Simulation summary

Co4Ti3Fe (space group Im-3m) by PBEsol+DMFT → max. long-lived d moment (PM state) 2.365 μB, largest instantaneous d-shell magnetic moment 2.634 μB
Ta3Nb2CN4 (space group P3m1) by PBEsol+DMFT → max. long-lived d moment (PM state) 0.106 μB, largest instantaneous d-shell magnetic moment 1.623 μB, quasi-particle mass in units of the bare band mass 1.035